Computed values

When trigonal SrMg2Bi2 in P-3m1, #164 is calculated with PBEsol, the isotropic shear modulus μ (Hill approximation) is 23.65 GPa, the Hill-averaged Young's modulus is 58.36 GPa, the stiffness matrix element C11 is 70.30 GPa, the stiffness matrix element C12 is 23.33 GPa and the stiffness matrix element C13 is 20.48 GPa.

We ran PBEsol on monoclinic ordered Ba2SeBr0.5Cl1.5 in Cm, #8 and found that its isotropic shear modulus μ (Hill approximation) is 13.94 GPa, its Hill-averaged Young's modulus is 36.72 GPa, its Poisson's ratio ν_H in the Hill approximation is 0.317, its longitudinal wave velocity of the polycrystalline aggregate is 3.433 km/s and its polycrystalline transverse sound velocity is 1.776 km/s.

We ran PET-OMAD-S (machine-learned potential) on tetragonal BiAsO4 in I41/a, #88 and found that its isotropic shear modulus μ (Hill approximation) is 43.95 GPa, its Hill-averaged Young's modulus is 118.7 GPa, its stiffness matrix element C11 is 201.4 GPa, its stiffness matrix element C12 is 128.6 GPa, its stiffness matrix element C13 is 92.07 GPa and its stiffness matrix element C33 is 173.6 GPa.

We ran EAM (force field) on Ta2AlW6Ti3 in Imm2 and found that its isotropic shear modulus μ (Hill approximation) is 88.51 GPa, its Hill-averaged Young's modulus is 232.2 GPa, its Γ-point frequency of the computational cell's topmost phonon branch is 306.5 cm-1, its formation energy referenced to the Imm2 phases of TaW2Ti and AlW2Ti is 8.515 meV/atom, its Poisson's ratio ν_H in the Hill approximation is 0.312 and its longitudinal wave velocity of the polycrystalline aggregate is 4.907 km/s.

We ran MACE-MPA-0 (machine-learned potential) on tetragonal NaAgMgSnS4 in I-4, #82 and found that its isotropic shear modulus μ (Hill approximation) is 12.54 GPa, its Hill-averaged Young's modulus is 34.05 GPa, its stiffness matrix element C11 is 46.73 GPa, its stiffness matrix element C12 is 36.66 GPa, its stiffness matrix element C13 is 33.78 GPa and its stiffness matrix element C33 is 59.17 GPa.

When trigonal Ti3V3C2N4 in P3m1, #156 is calculated with MACE-MPA-0 (machine-learned potential), the isotropic shear modulus μ (Hill approximation) is 153.6 GPa, the Hill-averaged Young's modulus is 389.2 GPa, the stiffness matrix element C11 is 477.3 GPa, the stiffness matrix element C12 is 169.4 GPa, the stiffness matrix element C13 is 191.5 GPa and the stiffness matrix element C33 is 446.0 GPa.

When Mg2Hf5Zr3Zn2 in Imm2 is calculated with PET-OMat-S (machine-learned potential), the isotropic shear modulus μ (Hill approximation) is 32.58 GPa, the Hill-averaged Young's modulus is 85.01 GPa, the Γ-point frequency of the computational cell's topmost phonon branch is 219.0 cm-1, the formation energy referenced to the P4/mmm phases of MgZr4Zn and MgHf4Zn is 2.934 meV/atom, the Poisson's ratio ν_H in the Hill approximation is 0.305 and the longitudinal wave velocity of the polycrystalline aggregate is 3.668 km/s.

We ran PET-OMat-S (machine-learned potential) on rhombohedral In2BiTe in R-3m, #166 and found that its isotropic shear modulus μ (Hill approximation) is 11.84 GPa, its Hill-averaged Young's modulus is 32.47 GPa, its stiffness matrix element C11 is 57.55 GPa, its stiffness matrix element C12 is 31.04 GPa, its stiffness matrix element C13 is 36.00 GPa and its stiffness matrix element C33 is 56.06 GPa.